Computed values

HISS predicts that an O vacancy with added 2 H near the interface of amorphous SiO2 on amorphous InGaZnO4 (model 2) (1.2 Å into the amorphous InGaZnO4 from interface 1) (remark: one site in one model; the defect moves or rebonds away from this site; a nearby site is lower; a lower structure may be missing; the passivant doesn't stay bonded at the defect; an unsure charge correction; not checked against measurements) has a passivation reaction energy referenced to H2 molecules, with the Fermi level at mid-gap of amorphous InGaZnO4 (negative = exothermic) of -3.92 eV.